Calculated properties

formula & symmetry & method & result \\
\hline
NiCuGa$_{4}$ & I4/mcm & DFT-r2SCAN & Ga 4p electron count per atom (filled states) 2.1; centre of gravity of the occupied Ga 4p states with respect to the Fermi energy -4.15 eV \\
SrV(BO$_{3}$)$_{2}$ & P$\bar{1}$ & r²SCAN+U & V 3d electron count per atom (filled states) 2.9; V 3d-band center vs. VBM (occupied states) -3.50 eV; B 2p electron count per atom (filled states) 1.0; B 2p-band center vs. VBM (occupied states) -5.44 eV; O 2p electron count per atom (filled states) 5.0; O 2p-band center vs. VBM (occupied states) -3.75 eV \\
NbPd$_{3}$ & P6$_{3}$/mmc & DFT-r2SCAN & Nb 4d electron count per atom (filled states) 4.0; centre of gravity of the occupied Nb 4d states with respect to the Fermi energy -3.08 eV; Pd 4d electron count per atom (filled states) 9.2; centre of gravity of the occupied Pd 4d states with respect to the Fermi energy -3.60 eV \\
AgIn & P-6m2 & DFT-r2SCAN & Ag 4d electron count per atom (filled states) 9.8; centre of gravity of the occupied Ag 4d states with respect to the Fermi energy -5.30 eV; In 5s electron count per atom (filled states) 1.3; centre of gravity of the occupied In 5s states with respect to the Fermi energy -5.60 eV; In 5p electron count per atom (filled states) 2.2; centre of gravity of the occupied In 5p states with respect to the Fermi energy -3.74 eV \\
SrLa$_{2}$In$_{3}$ & P4/mmm & DFT-r2SCAN & In 5p electron count per atom (filled states) 2.2; centre of gravity of the occupied In 5p states with respect to the Fermi energy -1.43 eV \\
Li5OsO5 & C2/m & DFT-r2SCAN & Os 5d electron count per atom (filled states) 5.3; Os 5d-band center vs. VBM (occupied states) -4.46 eV; O 2p electron count per atom (filled states) 5.2; O 2p-band center vs. VBM (occupied states) -3.52 eV \\
Cu$_{3}$Au$_{2}$Ge & Cmmm & DFT-r2SCAN & Ge 4p electron count per atom (filled states) 3.2; centre of gravity of the occupied Ge 4p states with respect to the Fermi energy -4.23 eV \\
La$_{2}$NbO$_{5}$ & I4/m & DFT-r2SCAN & O 2p electron count per atom (filled states) 4.8; O 2p-band center vs. VBM (occupied states) -2.37 eV \\
C$_{5}$H$_{8}$O$_{5}$Zn & P2$_{1}$/c & r²SCAN+rVV10 & Zn 3d electron count per atom (filled states) 10; Zn 3d-band center vs. VBM (occupied states) -3.97 eV; H 1s electron count per atom (filled states) 0.7; H 1s-band center vs. VBM (occupied states) -5.34 eV; C 2p electron count per atom (filled states) 2.6; C 2p-band center vs. VBM (occupied states) -4.53 eV \\
BaTi$_{4}$Te$_{8}$ & R$\bar{3}$m & r²SCAN+rVV10 & Ba 5p electron count per atom (filled states) 6.0; centre of gravity of the occupied Ba 5p states with respect to the Fermi energy -14.34 eV; Ti 3d electron count per atom (filled states) 2.8; centre of gravity of the occupied Ti 3d states with respect to the Fermi energy -2.31 eV; Te 5s electron count per atom (filled states) 1.8; centre of gravity of the occupied Te 5s states with respect to the Fermi energy -11.33 eV \\
Ag$_{5}$AuIn$_{2}$ & Pbam & DFT-r2SCAN & Ag 4d electron count per atom (filled states) 9.8; centre of gravity of the occupied Ag 4d states with respect to the Fermi energy -5.11 eV; Au 5d electron count per atom (filled states) 9.7; centre of gravity of the occupied Au 5d states with respect to the Fermi energy -4.82 eV; In 5s electron count per atom (filled states) 1.4; centre of gravity of the occupied In 5s states with respect to the Fermi energy -6.03 eV \\
CsGdO$_{2}$ & R$\bar{3}$m & DFT-r2SCAN & Cs 5p electron count per atom (filled states) 5.9; Cs 5p-band center vs. VBM (occupied states) -8.05 eV; Gd 5d electron count per atom (filled states) 1.2; Gd 5d-band center vs. VBM (occupied states) -1.69 eV; Gd 4f electron count per atom (filled states) 7.1; Gd 4f-band center vs. VBM (occupied states) -2.16 eV \\
CuPtTaO$_{6}$ & P4$_{2}$nm & r²SCAN+U & O 2p electron count per atom (filled states) 4.9; centre of gravity of the occupied O 2p states with respect to the Fermi energy -3.58 eV \\
HoCoB5O10 & P21/c & r²SCAN+U & Ho 5d electron count per atom (filled states) 1.1; Ho 5d-band center vs. VBM (occupied states) -3.52 eV; Co 3d electron count per atom (filled states) 7.2; Co 3d-band center vs. VBM (occupied states) -2.23 eV; B 2p electron count per atom (filled states) 1.1; B 2p-band center vs. VBM (occupied states) -5.78 eV \\
Cu$_{2}$NiSnSe$_{4}$ & C2 & DFT-r2SCAN & Cu 3d electron count per atom (filled states) 9.7; centre of gravity of the occupied Cu 3d states with respect to the Fermi energy -2.30 eV; Ni 3d electron count per atom (filled states) 8.6; centre of gravity of the occupied Ni 3d states with respect to the Fermi energy -2.66 eV; Sn 5s electron count per atom (filled states) 1.4; centre of gravity of the occupied Sn 5s states with respect to the Fermi energy -8.35 eV \\
La4InBiN & Cmcm & r²SCAN+rVV10 & La 5d electron count per atom (filled states) 1.9; centre of gravity of the occupied La 5d states with respect to the Fermi energy -2.10 eV; La 4f electron count per atom (filled states) 0.2; centre of gravity of the occupied La 4f states with respect to the Fermi energy -2.03 eV; In 5s electron count per atom (filled states) 1.2; centre of gravity of the occupied In 5s states with respect to the Fermi energy -5.31 eV \\
ZrCrZn$_{11}$ & C2/m & DFT-r2SCAN & Zr 4d electron count per atom (filled states) 3.8; centre of gravity of the occupied Zr 4d states with respect to the Fermi energy -1.87 eV; Cr 3d electron count per atom (filled states) 5.4; centre of gravity of the occupied Cr 3d states with respect to the Fermi energy -2.08 eV; Zn 3d electron count per atom (filled states) 10; centre of gravity of the occupied Zn 3d states with respect to the Fermi energy -7.80 eV \\
C$_{10}$H$_{12}$O$_{4}$S & P2$_{1}$ & r²SCAN+rVV10 & C 2p electron count per atom (filled states) 2.9; C 2p-band center vs. VBM (occupied states) -3.98 eV; H 1s electron count per atom (filled states) 0.7; H 1s-band center vs. VBM (occupied states) -4.56 eV; O 2p electron count per atom (filled states) 4.6; O 2p-band center vs. VBM (occupied states) -2.93 eV \\
Cu$_{5}$Sn & C2 & DFT-r2SCAN & Cu 3d electron count per atom (filled states) 9.8; centre of gravity of the occupied Cu 3d states with respect to the Fermi energy -3.24 eV; Sn 5s electron count per atom (filled states) 1.5; centre of gravity of the occupied Sn 5s states with respect to the Fermi energy -8.56 eV; Sn 5p electron count per atom (filled states) 3.4; centre of gravity of the occupied Sn 5p states with respect to the Fermi energy -4.38 eV \\
Sr3Ca4Ag4 & Immm & DFT-r2SCAN & Ag 4d electron count per atom (filled states) 9.9; centre of gravity of the occupied Ag 4d states with respect to the Fermi energy -5.01 eV \\
Ni3Pt2Au & P4/mmm & DFT-r2SCAN & Ni 3d electron count per atom (filled states) 8.8; centre of gravity of the occupied Ni 3d states with respect to the Fermi energy -1.86 eV; Pt 5d electron count per atom (filled states) 9.0; centre of gravity of the occupied Pt 5d states with respect to the Fermi energy -3.73 eV; Au 5d electron count per atom (filled states) 9.7; centre of gravity of the occupied Au 5d states with respect to the Fermi energy -4.91 eV \\
Chevrel MgMo$_{6}$S$_{8}$ & - & DFT-r2SCAN & Mo 4d electron count per atom (filled states) 5.2; centre of gravity of the occupied Mo 4d states with respect to the Fermi energy -2.67 eV; S 3p electron count per atom (filled states) 4.5; centre of gravity of the occupied S 3p states with respect to the Fermi energy -3.85 eV \\
V$_{5}$Ge$_{3}$ & I4/mcm & DFT-r2SCAN & V 3d electron count per atom (filled states) 4.0; centre of gravity of the occupied V 3d states with respect to the Fermi energy -1.81 eV; Ge 4s electron count per atom (filled states) 1.3; centre of gravity of the occupied Ge 4s states with respect to the Fermi energy -9.64 eV; Ge 4p electron count per atom (filled states) 3.1; centre of gravity of the occupied Ge 4p states with respect to the Fermi energy -3.83 eV \\
AgCo$_{2}$Se$_{4}$ & Fd$\bar{3}$m & DFT-r2SCAN & Ag 4d electron count per atom (filled states) 9.7; centre of gravity of the occupied Ag 4d states with respect to the Fermi energy -4.38 eV; Co 3d electron count per atom (filled states) 7.7; centre of gravity of the occupied Co 3d states with respect to the Fermi energy -1.61 eV; Se 4p electron count per atom (filled states) 4.5; centre of gravity of the occupied Se 4p states with respect to the Fermi energy -3.59 eV \\
LiAc$_{2}$NbO$_{6}$ & P2$_{1}$/c & DFT-r2SCAN & O 2p electron count per atom (filled states) 4.8; O 2p-band center vs. VBM (occupied states) -1.60 eV \\
Hf$_{2}$ZrNiIr$_{2}$Al$_{3}$ & Amm2 & DFT-r2SCAN & Hf 5d electron count per atom (filled states) 3.0; centre of gravity of the occupied Hf 5d states with respect to the Fermi energy -2.96 eV; Zr 4d electron count per atom (filled states) 3.0; centre of gravity of the occupied Zr 4d states with respect to the Fermi energy -2.78 eV; Ni 3d electron count per atom (filled states) 8.9; centre of gravity of the occupied Ni 3d states with respect to the Fermi energy -2.34 eV \\
Ti$_{2}$Mo$_{13}$ & P$\bar{1}$ & DFT-r2SCAN & Ti 3d electron count per atom (filled states) 2.8; centre of gravity of the occupied Ti 3d states with respect to the Fermi energy -1.81 eV; Mo 4d electron count per atom (filled states) 5.2; centre of gravity of the occupied Mo 4d states with respect to the Fermi energy -2.63 eV \\
SrPd$_{2}$P$_{3}$ & P2$_{1}$/c & DFT-r2SCAN & Pd 4d electron count per atom (filled states) 9.1; Pd 4d-band center vs. VBM (occupied states) -3.53 eV; P 3p electron count per atom (filled states) 3.8; P 3p-band center vs. VBM (occupied states) -3.47 eV \\
La$_{2}$Pt$_{2}$Te & I4/mmm & r²SCAN+rVV10 & La 5d electron count per atom (filled states) 2.2; centre of gravity of the occupied La 5d states with respect to the Fermi energy -3.13 eV; La 4f electron count per atom (filled states) 0.2; centre of gravity of the occupied La 4f states with respect to the Fermi energy -2.83 eV; Pt 5d electron count per atom (filled states) 8.8; centre of gravity of the occupied Pt 5d states with respect to the Fermi energy -3.42 eV \\
C$_{8}$H$_{8}$N$_{8}$S$_{2}$Zn & P$\bar{1}$ & r²SCAN+rVV10 & H 1s electron count per atom (filled states) 0.7; H 1s-band center vs. VBM (occupied states) -6.71 eV; S 3p electron count per atom (filled states) 4.3; S 3p-band center vs. VBM (occupied states) -1.66 eV \\
C25H30Ag2B2F8N10O2 & P1 & r²SCAN+rVV10 & F 2p electron count per atom (filled states) 5.6; F 2p-band center vs. VBM (occupied states) -5.06 eV \\
C12H12CuN2O6 & Cc & r²SCAN+rVV10 & N 2p electron count per atom (filled states) 3.6; N 2p-band center vs. VBM (occupied states) -5.23 eV; H 1s electron count per atom (filled states) 0.6; H 1s-band center vs. VBM (occupied states) -6.49 eV; Cu 3d electron count per atom (filled states) 9.3; Cu 3d-band center vs. VBM (occupied states) -2.01 eV \\